crystal; space group; case; theory; surface energy [J/m2]
Ag4Ga4Sr3; Immm, No. 71; (100) slab; DFT-r2SCAN; 0.82
MoF3 (molybdenum(III) fluoride); R-3c, No. 167; (11-26) slab; r²SCAN+U; 1.01
Cd2P2O7 (cadmium diphosphate); P-1, No. 2; (021) slab; DFT-r2SCAN; 0.53
AlCu2InSe4; I-4, No. 82; (101) slab; r²SCAN+rVV10; 0.57
GeNaSbTe3; P3m1, No. 156; (10-12) slab; r²SCAN+rVV10; 0.32
BiMnGaO5; Pbam; (201) surface; r²SCAN+U; 0.93
GeIrS; P21/c, No. 14; (010) slab; DFT-r2SCAN; 1.46
Zn2GeSe4; I-4; (110) surface; DFT-r2SCAN; 0.65